DFT results

We ran HISS on a normal Si-Si bond close to the Si(001)/SiO2 interface in model 3 (1.6 Å into the Si from interface 1, total charge 0, reaction: Si-Si + HCl → Si-Cl + H-Si) (remark: one path at one site in one model; not checked against measurements) and found that its ΔE = E_final − E_initial is 0.49 eV.